Calculated properties

Formula & Symmetry & Functional & Volume [Å3/atom] \\
\hline
In$_{3}$AlP$_{3}$As & Amm2 & DFT (PBEsol) & 24.7 \\
Nb$_{7}$Rh$_{6}$ & R-3m & DFT (PBEsol) & 15.8 \\
Ba3ScO & Pm-3m & vdW-DF & 35.8 \\
MoRu$_{6}$Al$_{5}$ & Immm & r2SCAN meta-GGA & 13.5 \\
Mg4As2N & Fmmm & PET-OMAD-S (machine-learned potential) & 16.9 \\
Hg$_{2}$ZnTe$_{3}$ & P3m1 & DFT (PBEsol) & 32.3 \\
MnNiAl2 & P4/mmm & DFT (PBEsol) & 12.2 \\
ScZrRuCo & F-43m & DFT (PBEsol) & 15.8 \\